Computed values

## amorphous indium gallium zinc oxide with an atomic ratio of In:Ga:Zn = 10:1:1, O atom (bonded to 2 In and 1 Ga at 1.99 to 2.08 Å), sample 7, generated by quenching, no defect introduced
r2SCAN with semicore states results
remark: such values missed their lab check; a learned potential made the glass
electric quadrupole coupling constant C_Q of the O-17 nucleus: 2.92 MHz

## HfO4Si (I41/amd), oxygen divacancy (VO–VO), charge +2, atom: O with 1 Si at 1.66 Å and 2 Hf at 2.09 to 2.27 Å, 2.4 Å from the defect
r2SCAN ΔSCF results
remark: such values missed their lab check
O 1s binding energy shift with respect to the pristine bulk: 0.93 eV
initial-state component of the oxygen 1s XPS chemical shift, referenced to the defect-free host: 1.04 eV
screening contribution to the O 1s binding-energy shift with respect to the pristine crystal: -0.11 eV

## clean (110) surface of In0.5Ga0.5As, surface As atom (bonded to H, 2 Ga and In; 0.6 Å below the adsorbate-free surface's top heavy atom) beside reacted HBr (split into Br (on In) and H (on As)), surface coverage 0.69 nm⁻²
HSE06 ΔSCF on r2SCAN+rVV10 geometries results
remark: its lab check passed, but had no case like this; the alloy is an ordered stand-in; its calibration, in a metal, may not carry over; other products may be lower
As 3d5/2 binding energy (referenced to the vacuum level of the adsorbate-free surface, calibrated to one measured line): 46.26 eV

## amorphous indium zinc oxide with an atomic In:Zn ratio of 5:1, O atom (neighbours In at 2.10 Å (which has 5 O), In at 2.11 Å (5 O), In at 2.14 Å (5 O); 1.68 Å from the defect) at an O vacancy (charge +2; the missing O was bonded to 3 In and 1 Zn; nearest metals In at 2.2 Å, In at 2.3 Å, Zn at 2.7 Å, In at 2.7 Å and In at 3.4 Å)
LAK on r2SCAN geometries results
remark: such values missed their lab check; a learned potential made the glass
electric quadrupole coupling constant C_Q of the O-17 nucleus: 4.82 MHz
quadrupolar asymmetry parameter η_Q: 0.28

## amorphous In-Ga-Zn oxide (In:Ga:Zn = 2:1:2), Zn atom (neighbours O at 1.96, 1.98, 2.09, 2.13 and 2.17 Å; nearest metal In at 2.85 Å), defect-free, quenched sample 7
r2SCAN meta-GGA results
remark: not checked against measurements; a learned potential made the glass
initial-state Zn 1s core-level binding energy shift relative to the Zn average in the defect-free film: -0.29 eV

## zinc-blende AsGa (F-43m), tin–sulfur defect pair (SnGa–SAs), charge 0, atom: As with 3 Ga at 2.42 to 2.44 Å and 1 Sn at 2.68 Å, 2.7 Å from the defect
r2SCAN meta-GGA results
ground-state partial charge on arsenic from Bader analysis: -0.70 e
Bader charge difference Δq of As (defective minus pristine crystal): -0.03 e

## cubic Y2O3 (Ia-3), Fe on Y's site, charge +1, spin 2, on the Y site with 6 O at a mean 2.28 Å, about Ci symmetry, nucleus: Y with 6 O at 2.22 to 2.39 Å, 3.43 Å from the atom with the most spin, mean of 2 alike
r2SCAN on HSE06 geometries results
integrated spin magnetization in the atom's Voronoi volume: 0.004 electrons

## gaseous Li(allyl), name: (allyl)lithium
binary-encounter-Bethe (BEB) theory on G0W0 levels//ωB97X-D3(BJ) results
remark: not checked against measurements
total electron ionization cross section at 8 eV: 0.396 Å²
total electron ionization cross section at 10 eV: 1.10 Å²
total electron ionization cross section at 12 eV: 1.83 Å²
total electron ionization cross section at 15 eV: 3.31 Å²
total electron ionization cross section at 20 eV: 5.72 Å²
total electron ionization cross section at 30 eV: 8.85 Å²

## GaInO4Zn (P2/m), vacancy–tin defect pair (VGa–SnGa), ordered cation arrangement, net magnetization 1 μB (q = -1), 0 μB (q = -2)
HISS results
remark: one charge is never the lowest (negative U); such values missed their lab check
vertical emission energy for radiative electron capture at charge state -1: 0.76 eV
vertical photoionisation energy for electron release from charge state -2: 3.36 eV
vertical PL energy, valence band hole captured by the defect at q = -2: 0.68 eV
vertical hole photoionization energy of the defect in charge state -1: 3.29 eV

## [Au(C3H2O4)(OH)]²⁻(aq), linear, singlet, ligand bound by 1 carboxyl O; ligand, in any protonation state: malonate
ωB97M-V/SMD//B3LYP-D4 with no outer waters results
Wiberg bond order of the Au–O(carboxyl) bond: 0.33
Au–OH Wiberg bond index: 0.44

## amorphous gallium zinc oxide with an atomic Ga:Zn ratio of 2:1, Zn atom (bonded to 5 O; to 4 O without the defect; 3.81 Å from the defect) at an O vacancy holding one H (charge -1; as H on metal; the missing O was bonded to 2 Ga and 1 Zn; nearest metals Ga at 1.8 Å, Ga at 1.9 Å, Ga at 3.1 Å, Ga at 3.1 Å and Zn at 3.3 Å)
r2SCAN meta-GGA results
remark: not checked against measurements; a learned potential made the glass; metals trap two of the electrons; without the cell's charged background, about 0.2 eV higher per unit of positive charge; with the core hole its sign may differ
initial-state Zn 1s core-level binding energy shift relative to the Zn average in the defect-free film: -0.09 eV
Zn 1s binding energy shift in the initial-state approximation, relative to the same atom without the defect: -0.06 eV

## single Sb-for-Si substitution 5.4 Å under the terminating Sc plane of ScSi(010), b > a > c
RPBE on rescaled rev-vdW-DF2 geometries results
remark: the same calculation in rev-vdW-DF2 missed its lab check on pure metals; run without spin, though it may be magnetic
substitutional impurity formation energy (μ_Sb set by gaseous SbH3 minus 3/2 H2, μ_Si by bulk solid Si): -0.17 eV